According to r2SCAN meta-GGA, In$_{2}$Ge$_{2}$Ga$_{2}$Te$_{5}$Se (space group Amm2) (remark: doubtful: the cell and its end members may not have kept one structure) has a ΔE$_{mix}$ vs. I4mm InGeGaTe$_{3}$ and I4mm InGeGaSe$_{3}$ of 13.65 meV atom⁻¹. According to r2SCAN+D3(BJ), SbN9 (space group R-3) (at 6 GPa) has a volume of 12.0 A^3/atom. At the HSE06 hybrid DFT level, YSn$_{2}$N$_{3}$ (space group P$\bar{3}$m1) shows a wavenumber of the lowest-lying optical phonon at the Brillouin zone centre (negative if imaginary) of -697.4 cm^-1. According to r2SCAN+SOC, BaCaBeSb$_{2}$ (space group Cmc2$_{1}$) has a volume of 30.1 A^3/atom. At the DFT (PBEsol) level, Mg$_{2}$RuCd (space group Imm2) shows a heat of formation of 0.04 eV atom⁻¹. At the PET-OMAD-S (machine-learned potential) level, Au2SnSb2 (space group C2/m) shows a volume of 23.5 A^3/atom. At the DFT (PBEsol) level, Cu2TeF6 (space group P-31m) (remark: without LO-TO splitting) shows a maximum zone-center phonon frequency (no LO-TO splitting) of 348 cm^-1. According to DFT-LDA, Hf$_{2}$VRu (space group P4/mmm) (remark: not the ground state) has a magnetization M of 0.00 Bohr magnetons per atom. At the rVV10 level, Ti$_{3}$S$_{2}$Se$_{3}$Te (space group P3m1) (+1.8% shear strain between [11-20] and [1-100]) shows a wavenumber of the lowest-lying optical phonon at the Brillouin zone centre (negative if imaginary) of 22.80 cm^-1. According to DFT (PBEsol), Ti$_{2}$TaNi (space group P4/mmm) (on the lattice of Ti2MoNi) (remark: without LO-TO splitting) has a maximum zone-center phonon frequency (no LO-TO splitting) of 306 cm^-1. According to rVV10, Ti$_{2}$Sn$_{3}$S$_{4}$Se$_{6}$ (space group P3m1) has a volume of 24.1 A^3/atom. According to DFT (PBEsol), CsRbK$_{2}$MgAs$_{2}$ (space group R3m) has a heat of formation of -0.39 eV atom⁻¹.